Task: estimate the ωB97M-V//ωB97X-D3(BJ) result for the reaction SOBr(g) + e⁻ → SO⁺(g) + Br(g) + 2e⁻ (remark: not checked against measurements).
Answer: thermochemical threshold energy at 0 K 12.03 eV

Task: estimate the B2GP-PLYP-D3(BJ)//ωB97X-D3(BJ) result for the reaction SnHCl2(g) + e⁻ → SnCl2⁺(g) + H(g) + 2e⁻ (remark: not checked against measurements).
Answer: thermochemical threshold energy at 0 K 10.86 eV